(101) surface of α-cristobalite SiO2 with a single-silanol density of 4.9 nm⁻², etch step (*O)3SiF + HCl(g) + NH3(g) → (*O)2SiClF + *OH + NH3(g) (HCl breaking the Si-O back bond, with NH3 as the proton's relay), periodic slab with a lateral area of 1.63 nm² / HSE06-D3(BJ)//r2SCAN+rVV10 (remark: r2SCAN+rVV10 missed its lab check on barriers; a higher saddle may lie on the way; the product is barely a minimum; the saddle covers only a later part of the step; the saddle covers only part of the step) / E(TS) − E(adsorbed products): 0.04 eV
Si(100)-(2×1) passivated with one Cl per dimer atom (two per dimer), etch step Cl(g) → Cl (on its neighbour Si), with none of the surface's bonds parted (the first reaction of Cl• near the C-Si back bond of (*Si)2(*SiCl)CCl; C in place of the reacting Si atom), lateral cell area of 1.18 nm² / RPBE//r2SCAN+rVV10 (remark: r2SCAN+rVV10 missed its lab check on barriers; a structure isn't fully relaxed; another bond may react more easily; its electronic state is in doubt; semilocal DFT tends to lower or remove radicals' barriers; the etchant has already bound at the start; the saddle covers only part of the step; the saddle may be that of another motion) / barrier height for the reverse reaction: 0.12 eV
bare In0.5Ga0.5As(110), etch step *InCl2 + Cl2(g) → *InCl2-Cl + Cl (on 1 As and 1 In), where Cl is shared with In (Cl2 splitting its Cl-Cl bond; once the site has reacted with 2 Cl2), 1.46 nm² cell / r2SCAN+rVV10 (remark: not checked against measurements; a barrierless path may exist; a lower path may exist; a surface atom is also pulled from its site; the alloy is an ordered stand-in; the reacting atom has left the lattice; the saddle may be that of another motion) / barrier height for the reverse reaction: 1.50 eV
F-covered Ta(110) (0.8 F atoms per nm² on the terrace), etch step *TaO + *F → TaOF(g) (the Ta is an adatom, and takes F from the terrace), lateral cell area of 1.23 nm² / RPBE//r2SCAN+rVV10 (remark: not checked against measurements; a higher saddle may lie on the way) / reverse reaction barrier with the products still adsorbed: 0.76 eV / maximum energy climb along the path through desorption, from any state to a later one: 4.32 eV
an O vacancy near the interface of SiO2 on relaxed Si0.25Ge0.75(001), 0.1 Å into the Si0.25Ge0.75 from interface 1, total charge +1, reaction: Si-H-Si → Si-Si + H on a nearby anion / HSE06 (remark: one path at one site in one model; the products have a lower arrangement; not checked against measurements) / backward barrier: 1.23 eV / energy change of the reaction (products minus reactants): 0.69 eV
(2×1) Si0.5Ge0.5(100) with one hydrogen atom chemisorbed on each atom of the surface dimers, etch step (*Si)Ge(OH)3 + H2O(g) + H2O(g) → *SiH + Ge(OH)4(g) + H2O(g) (H2O breaking the last Ge-Si back bond, with a second H2O as the proton's relay; once the site has reacted with 2 H2O), Ge site with initial Ge-O bond lengths of 1.78, 1.79 and 1.80 Å and Ge-Si of 2.40 Å, cleavage of the 2.40 Å bond, 1.22 nm² surface cell / rev-vdW-DF2//r2SCAN+rVV10 (remark: r2SCAN+rVV10 missed its lab check on barriers; may include the relief of strain in an etched pit; one random arrangement of the alloy; the relay never takes the proton) / E(TS) − E(adsorbed products): 1.84 eV
amorphous Ta2O5 with an OH coverage of 4.7 nm⁻², etch step *Ta + *OH + HCl(g) → *Ta-Cl + H2O(g) (HCl turning OH into H2O), lateral cell area of 1.27 nm² / rev-vdW-DF2//r2SCAN+rVV10 (remark: not checked against measurements; a barrierless path may exist; a higher saddle may lie on the way; one patch of a glass that a learned potential made; the saddle covers only a later part of the step; the saddle covers only part of the step; the surface is metastable, as it has a lower form) / reverse reaction barrier with the products still adsorbed: 0.06 eV
regular Ge–Ge linkage near the (001) Ge/GeO2 interface (model #2), 0.0 Å into the Ge from interface 1, total charge +1, reaction: Ge-H-Ge → Ge-Ge + H on a nearby anion / HSE06 (remark: one path at one site in one model; the products have a lower arrangement; not checked against measurements) / backward barrier: 2.19 eV / energy change of the reaction (products minus reactants): -0.82 eV
β-Si3N4(0001) surface with 6.0 NH2 and 6.0 NH groups per nm², etch step (*N)2(*NH)SiF + HF(g) + H2O(g) → (*N)(*NH)SiF2 + *NH + H2O(g) (HF breaking the Si-N back bond (to *N), with H2O as the proton's relay), lateral cell area of 1.50 nm² / rev-vdW-DF2//r2SCAN+rVV10 (remark: r2SCAN+rVV10 missed its lab check on barriers; a barrierless path may exist; a higher saddle may lie on the way; the saddle covers only a later part of the step; the saddle covers only part of the step) / reverse reaction barrier with the products still adsorbed: 0.18 eV
regular Si-O bond near the interface of HfO2/SiO2 on the Si(110) surface, 1.0 Å into the amorphous SiO2 from interface 1, the upper (110) face of Si against SiO2, total charge 0, reaction: among the atoms of Si-O + H2, a step that breaks H-H and forms O-H and Si-H / HISS (remark: one path at one site in one model; a more direct path may be much lower; may include a change elsewhere in the stack; not checked against measurements) / backward barrier: 0.58 eV
O vacancy near the interface of SiO2 on the polar faces of 4H-SiC, 3.5 Å into the amorphous SiO2 from interface 1, the Si face, (0001), of 4H-SiC against SiO2, total charge +1, reaction: Si-H-Si → Si-Si + H on a nearby anion / HISS (remark: one path at one site in one model; the products have a lower arrangement; not checked against measurements) / backward barrier: 1.74 eV / energy change of the reaction (products minus reactants): 1.08 eV
slab of Ge(111) whose top-layer atoms are each capped with one H, etch step (*Ge)Ge(OH)3 + HF(g) → *GeH + GeF(OH)3(g) (HF breaking the last Ge-Ge back bond; once the site has reacted with 2 H2O), periodic slab with a lateral area of 1.25 nm² / RPBE//r2SCAN+rVV10 (remark: r2SCAN+rVV10 missed its lab check on barriers; may include the relief of strain in an etched pit) / E(TS) − E(adsorbed products): 2.29 eV
pristine (111) facet of bixbyite-phase In2O3, etch step *OH + *OH → *O + H2O(g) (H2O forming from OH and a neighbouring OH; once the site has reacted with 2 HCl), periodic slab with a lateral area of 1.78 nm² / HSE06-D3(BJ)//r2SCAN+rVV10 (remark: not checked against measurements; the initial surface may have a lower form; the product is barely a minimum) / E(TS) − E(adsorbed products): 0.02 eV
SiO2 on (001)-oriented Si, Si dangling bond (backed by three Si, a centre of the Pb family) near the interface, 0.9 Å into the Si from interface 1, total charge 0, reaction: Si-Cl + H2O → Si-OH + HCl / HSE06 (remark: one path at one site in one model; the climb out of an intermediate well exceeds this barrier; more than one step, with one saddle converged; the products have a lower arrangement; not checked against measurements) / backward barrier: 0.03 eV
threefold-coordinated Ge atom with one dangling bond and three Ge neighbours, near the interface between HfO2 and Ge(001), 0.7 Å into the Ge from interface 2, the lower (001) face of Ge against HfO2, total charge 0, reaction: Ge-H + HF → Ge-F + H2 / RPBE (remark: one path at one site in one model; an end point may not be fully relaxed; more than one step, with one saddle converged; HSE06 and r2SCAN have different tops; not checked against measurements) / backward barrier: 1.26 eV